First-principles data

Within r2SCAN, CaPdAs (Pnma) is found to have a bulk modulus B of 86 GPa.
Within PBEsol, Sc3S2 (R-3m) is found to have a bulk modulus B of 89 GPa.